Zr2SeS2 [C2/m]; r²SCAN+rVV10; incompressibility: 82 GPa
SmP3O9 [C2221]; r²SCAN; incompressibility: 79 GPa